First-principles data

Co₂CuZr₃ (space group P4/mmm), (001)-plane biaxial strain: -0.5% by r2SCAN => DOS near EF (about ±0.2 eV) 0.966 states/eV per atom, E_strained − E_unstrained 0.692 meV per atom, mean biaxial stress (tension positive) -0.953 GPa
AsCu₃Te₄ (space group I-42m), [110]–[001] shear strain: +3% by rVV10 => DOS near EF (about ±0.2 eV) 0.398 states/eV per atom
SrAuO2 (space group P4/mmm) by mBEEF => DOS near EF (about ±0.2 eV) 0.110 states/eV per atom
CoFe₂MnPt₂ (space group P4/mmm) by r2SCAN => DOS near EF (about ±0.2 eV) 0.389 states/eV per atom, spin polarization around the Fermi energy -36.51 %, largest on-site spin moment 4.057 μB